HSE predicts that Pb2TiO4 (space group I4/mmm) has a calculated band gap of 2.50 eV.

GGA-PBEsol gives Mn2NiMoO6 (space group R3) (remark: doubtful) a density of states within about 0.2 eV of the Fermi level of 0.544 states/eV per atom, a spin polarisation near the Fermi level of -12.34 % and a largest spin moment on one atom of 3.571 μB.

HSE predicts that Cd3Hg2Se3Te2 (space group R3m) (at 4 GPa) has a calculated band gap of 0.00 eV.

r²SCAN gives In5AsAlP7 (space group R3m) (-1% biaxial strain in the (0001) plane) a density of states within about 0.4 eV of the Fermi level of 0.159 states/eV per atom, an energy relative to the unstrained cell of 2.507 meV/atom and a mean in-plane stress, positive in tension of -1.599 GPa.